Simulation summary

PBEsol run on ScInGa2O6 [Cm], +1% biaxial strain in the (001) plane finished: longest distance from O to its first shell of neighbours = 2.222 Å, strain normal to the (001) plane = -0.855 %
PBEsol run on orthorhombic CuSnO2 [Imma], +1% isotropic strain within the (100) plane finished: longest distance from O to its first shell of neighbours = 1.934 Å, strain normal to the (100) plane = -0.341 %
PBE run on SnSiO4 [P21], +4.5% uniaxial strain along [010] finished: longest distance from O to its first shell of neighbours = 1.986 Å
r²SCAN run on wolframite-type scandium tantalate, ε_[001] = -1.5%, uniaxial finished: longest distance from O to its first shell of neighbours = 2.188 Å, mean transverse strain = 0.467 %
PBEsol run on o-hafnium oxide [Pca21], +0.75% isotropic strain within the (001) plane finished: longest distance from O to its first shell of neighbours = 2.239 Å, strain normal to the (001) plane = -0.496 %
r²SCAN run on monoclinic CdZnO2 [Cm], -1.5% isotropic strain within the (001) plane finished: longest distance from O to its first shell of neighbours = 2.230 Å, strain normal to the (001) plane = 1.926 %
PBE run on bronze-phase titanium dioxide, -1.6% isotropic strain within the (001) plane finished: longest distance from O to its first shell of neighbours = 2.186 Å, strain normal to the (001) plane = 1.610 %
r²SCAN run on monoclinic InCu7O4 [C2/m], +0.75% isotropic strain within the (001) plane finished: longest distance from O to its first shell of neighbours = 1.859 Å, strain normal to the (001) plane = -1.234 %
PBEsol run on monoclinic HfZrO4 (HZO) [P21], +2.4% isotropic strain within the (010) plane finished: longest distance from O to its first shell of neighbours = 2.294 Å, strain normal to the (010) plane = -2.040 %
PBEsol run on orthorhombic BaPbSn2O6 [Amm2], +0.5% isotropic strain within the (001) plane finished: longest distance from O to its first shell of neighbours = 2.081 Å, strain normal to the (001) plane = -0.338 %
PBEsol run on monoclinic LaTaO4 [P21/c], +1.5% uniaxial strain along [100] finished: longest distance from O to its first shell of neighbours = 2.032 Å, mean transverse strain = -0.292 %
PBEsol run on orthorhombic CsCuO2 [Cmcm], -1.5% isotropic strain within the (001) plane finished: longest distance from O to its first shell of neighbours = 1.827 Å, strain normal to the (001) plane = 0.391 %
LDA run on TiWO5 [Amm2], +1.5% biaxial strain in the (010) plane finished: longest distance from O to its first shell of neighbours = 2.016 Å, strain normal to the (010) plane = -0.816 %
PBE run on orthorhombic NbWO4 [Pmn21], +3.6% isotropic strain within the (001) plane finished: longest distance from O to its first shell of neighbours = 2.108 Å, strain normal to the (001) plane = -4.381 %
PBE run on monoclinic InGa3O6 [Cm], +1.2% isotropic strain within the (100) plane finished: longest distance from O to its first shell of neighbours = 2.185 Å, strain normal to the (100) plane = -1.856 %
PBEsol run on monoclinic InGaO3 [Cm], ε_[001] = -1.6%, uniaxial finished: longest distance from O to its first shell of neighbours = 2.197 Å, mean transverse strain = 0.875 %